{"formula": "lanthanum manganese silicide LaMnSi₃", "sg": "I4mm", "xc": "r2SCAN", "formation energy [eV per atom]": -0.41}
{"formula": "magnesium indium telluride MgIn₂Te₄", "sg": "I-4", "xc": "an optimally tuned hybrid (PBE-based, with a spin-orbit correction)", "calculated excess of the least direct gap over the band gap, by the optimally tuned hybrid [eV]": 0.00}
{"formula": "CsCuCl2", "sg": "I4/mcm", "xc": "r2SCAN", "density [g/cm³]": 3.35, "cohesive energy [eV/atom]": 3.24}
{"formula": "BiCu2I5", "sg": "Cm", "xc": "r2SCAN+rVV10", "net magnetic moment [μB per atom]": 0.00}